Calculated properties

According to PET-OMAD-S (machine-learned potential), HfV$_2$N (P4/nmm) has a lowest optical phonon at the zone centre (negative if imaginary) of 90.38 cm⁻¹.
At the PET-OMAD-S (machine-learned potential) level, Cd$_3$Pb$_2$Se$_5$ (Imm2) shows a lowest optical phonon at the zone centre (negative if imaginary) of 15.11 cm⁻¹.
According to MACE-MPA-0 (machine-learned potential), Li$_7$Nb$_{12}$S$_{24}$ (P$\bar{1}$) has a lowest optical phonon at the zone centre (negative if imaginary) of 32.40 cm⁻¹.
At the PET-OMAD-S (machine-learned potential) level, Cd$_3$Zn$_2$Te$_5$ (I$\bar{4}$m2) shows a lowest optical phonon at the zone centre (negative if imaginary) of 32.39 cm⁻¹.
According to DFT (r2SCAN), Au$_3$TaS$_3$Te (R3m) has a lowest optical phonon at the zone centre (negative if imaginary) of 15.64 cm⁻¹.
At the PET-OMat-S (machine-learned potential) level, Ti$_2$Fe$_7$ (Fmmm) shows a lowest optical phonon at the zone centre (negative if imaginary) of 81.88 cm⁻¹.
At the PET-OMat-S (machine-learned potential) level, Pt5CuP (P4/mmm) shows a lowest optical phonon at the zone centre (negative if imaginary) of 52.01 cm⁻¹.
At the PET-OMat-S (machine-learned potential) level, ScIn$_2$Ga$_2$N$_5$ (R3m) shows a lowest optical phonon at the zone centre (negative if imaginary) of 55.83 cm⁻¹.
At the HSEsol level, Y$_4$BiS$_3$ (I4/mmm) shows a lowest optical phonon at the zone centre (negative if imaginary) of 56.73 cm⁻¹.
According to MACE-MPA-0 (machine-learned potential), LaAg4Al2 (I4/mmm) has a lowest optical phonon at the zone centre (negative if imaginary) of 19.08 cm⁻¹.
According to DFT (PBEsol), BaPbTeO$_6$ (P312) has a lowest optical phonon at the zone centre (negative if imaginary) of 87.52 cm⁻¹, a mean electronic relative permittivity of 3.926 and a long-wavelength refractive index (mean over directions) of 1.981.
At the rVV10 level, C5H8N4O4 (Cc) (at 2 GPa) shows a lowest optical phonon at the zone centre (negative if imaginary) of 70.29 cm⁻¹.
At the EAM (force field) level, Ag$_8$Co (I4/mmm) (remark: not the ground state) shows a lowest optical phonon at the zone centre (negative if imaginary) of 86.26 cm⁻¹.
According to DFT (PBEsol), ZrPtSi (P$\bar{6}$2m) has a lowest optical phonon at the zone centre (negative if imaginary) of 66.07 cm⁻¹.
At the DFT (r2SCAN) level, TlVF$_6$ (R$\bar{3}$) shows a lowest optical phonon at the zone centre (negative if imaginary) of 44.58 cm⁻¹.
According to DFT (PBEsol), TaW$_2$Al$_5$ (P4/mmm) has a lowest optical phonon at the zone centre (negative if imaginary) of 82.68 cm⁻¹, a reflectance at 589 nm of 56.24 %, a refractive index at 589 nm of 4.025, an extinction coefficient at 589 nm of 3.397, a refractive index at 193 nm of 2.063 and an extinction coefficient at 193 nm of 2.813.